HSE06 on r²SCAN+rVV10 geometries gives Gd-doped wurtzite AlN with Gd on 16.7% of cation sites ((0001) film at +2% biaxial strain, one quasi-random Al40Gd8N48 cell, uniform polarization reversal through the layered hexagonal structure) (remark: 4f levels left out) a computed E_gap (at the transition state) of 2.94 eV.
PBEsol gives antipolar orthorhombic (Pbca) HfO2 with uncompensated vacancies on 3.12% of the O sites (clamped to the polar phase's (111) plane at -2% biaxial strain, in its own lowest orientation, Hf32O62 cell) (remark: not checked against measurements) a computed E_gap (counting any defect levels) of 1.45 eV.
HSE06 on r²SCAN+rVV10 geometries predicts that polar orthorhombic (Pca21) Hf0.5Zr0.5O2 (clamped to the polar phase's (111) plane at +1% biaxial strain, in its own lowest orientation, one quasi-random Hf16Zr16O64 cell) (remark: not checked against measurements) has a computed E_gap of 5.68 eV.
HSE06 on r²SCAN+rVV10 geometries gives Y-doped wurtzite AlN with Y on 4.17% of cation sites (stress-free, one quasi-random Al46Y2N48 cell) (remark: this method missed its lab check) a computed E_gap (counting any defect levels) of 5.39 eV.